First-principles data

compound; case; method; remark; shortest bond length between an Cl atom of the adsorbate and an Ru atom of the surface [Å]
SiH₂Cl₂/(2×2)-O/Ru(0001) with a quarter monolayer of hcp-site O; intact molecule, surface coverage 0.99 nm^-2; vdW-DF2; at best metastable, as a reacted form is lower in r2SCAN+rVV10; 2.86